When an O atom (bonded to 2 Ga and 2 Zn; 3.41 Å from the defect) at an O vacancy holding two H (charge 0; as two H on metals; the missing O was bonded to 2 Ga and 1 Zn; nearest metals Ga at 1.9 Å, Zn at 2.1 Å, Ga at 2.5 Å, Ga at 3.1 Å and Zn at 3.4 Å) in amorphous InGaZnO4 is calculated with LAK on r2SCAN geometries (remark: such values missed their lab check; a learned potential made the glass), the C_Q (e²qQ/h) of ¹⁷O is 3.20 MHz.